Simulation summary

Within r2SCAN, HgAl2PbCl4 in C2/m (on the lattice of HgIn2PbCl4) is found to have a mean nearest-neighbour distance of 2.531 angstrom and an average Al-site bond length (8 nearest neighbors) of 3.146 angstrom.